Simulation summary

Q: What does r2SCAN+U give for LiMn2O4 (space group P2/m) (remark: the magnetic order is undecided)?
A: The μ_0M_s is 1.08 T and the min(E_non-FM) − EFM is -0.3 meV per magnetic atom.

Q: What does HSE06 give for AgAuS (space group P21)?
A: The calculated VBM–CBM gap is 2.09 eV.

Q: What does r2SCAN give for HfVP (space group Pnma)?
A: The atomic volume is 14.8 Å3/atom.

Task: estimate the r2SCAN result for LiOH·2H2O (space group P1).
Answer: atomic volume 7.1 Å3/atom

Task: estimate the HSE06 result for Fe3Se4 (space group I-42m).
Answer: calculated smallest direct gap 1.82 eV

Task: estimate the r2SCAN result for WCsSbO6 (space group Imma).
Answer: magnetic moment 0.00 μ_B/atom

Task: estimate the r2SCAN result for Pd2LaGe2 (space group P4/nmm) (NSP calculation).
Answer: atomic volume 19.5 Å3/atom

Task: estimate the PBE result for Rh2NpGe2 (space group I4/mmm).
Answer: magnetic moment 0.86 μ_B/atom

Task: estimate the PBE result for PtNdSb (space group F-43m).
Answer: mass density 9.89 g cm⁻³ and E_hull (compound itself excluded from the hull) -104 meV/atom

Q: What does PBEsol give for AuBa3 (space group P63/mcm)?
A: The mass density is 5.19 g cm⁻³ and the electronic DOS g(EF) is 0.99 per eV per atom.

Q: What does r2SCAN give for In2YNaF6 (space group Fm-3m)?
A: The mass density is 4.43 g cm⁻³ and the E_coh is 4.53 eV/atom.

Q: What does r2SCAN give for CrMn4Se5 (space group C2221)?
A: The mass density is 5.64 g cm⁻³, the E_hull (compound itself excluded from the hull) is 49 meV/atom and the E_coh is 3.76 eV/atom.

Task: estimate the r2SCAN+rVV10 result for SnSc2F8 (space group Cmmm).
Answer: formation energy per atom -3.75 eV/atom

Q: What does a learned potential, on a structure that the potential relaxed and DFT didn't give for BeCoB (space group P4/nmm)?
A: The V_MLIP (MLIP-relaxed geometry, not DFT-relaxed) is 7.55 Å3/atom, the E_f (MLIP energy and geometry, not DFT-relaxed) is -0.224 eV/atom and the ML-potential decomposition energy (negative if stable, structure relaxed by the potential and not by DFT) is 60 meV/atom.

Q: What does HSE06 give for NbInF6 (space group R-3)?
A: The calculated VBM–CBM gap is 3.89 eV.

Task: estimate the r2SCAN result for LaNi3P2 (space group P6/mmm).
Answer: magnetic moment 0.00 μ_B/atom

Q: What does r2SCAN give for Cd2SiS4 (space group I-4)?
A: The formation energy per atom is -0.78 eV/atom.

Q: What does r2SCAN+U give for Mo3AlO6 (space group R-3)?
A: The magnetic moment is 0.00 μ_B/atom.

Task: estimate the PBE result for Al8Fe9Ce2 (space group R-3m).
Answer: maximum local moment m_max 2.25 μ_B, μ_0M_s 0.65 T and absolute DOS spin polarization at EF 60 %

Q: What does HSEsol give for Sn2BiAgSe4 (space group P2/m)?
A: The mass density is 7.22 g cm⁻³ and the E_hull (compound itself excluded from the hull) is 46 meV/atom.

Task: estimate the r2SCAN result for CoLiGe2 (space group Cmcm).
Answer: atomic volume 14.2 Å3/atom

Q: What does PBE give for RhCoMn2P2 (space group P21/m)?
A: The maximum local moment m_max is 2.91 μ_B, the μ_0M_s is 0.96 T, the absolute DOS spin polarization at EF is 29 % and the min(E_non-FM) − EFM is 114 meV per magnetic atom.

Q: What does r2SCAN give for Ba2DyBiO6 (space group Fm-3m) (remark: 4f moments left out)?
A: The magnetic moment is 0.00 μ_B/atom.

Q: What does r2SCAN+rVV10 give for AuRbI3 (space group C2/m)?
A: The compression modulus is 15 GPa.